DFT results

compound	space group	system	theory	mean surface energy [J/m²]	filled surface states above valence top [eV]	mean tensile surface stress averaged over directions [N/m]
calcium tantalum oxynitride (CaTaO2N)	Pmc2_1	(1 0 0) face, CaO-terminated, with O beneath and, on the other side, O-terminated, with Ta beneath	r2SCAN	1.51	0.91	1.1